Simulation summary

Calculations on K2CuAs [Cmcm] (-1.5% biaxial strain in the (001) plane) with DFT (PBE) yield an atomic volume of 28.4 Å^3/atom.